DFT results

## an O vacancy holding one H in amorphous InGaZnO4, mean over 7 sites with 1 In + 1 Ga + 1 Zn around the site
DFT-HSE06 results
remark: a learned potential made the glass; not checked against measurements; the RPA puts such levels lower in energy; leaves out sites that trap nothing; some of its traps are shallow in r2SCAN, and may ionise in a larger cell
(+/-) transition level below the conduction band: -0.75 eV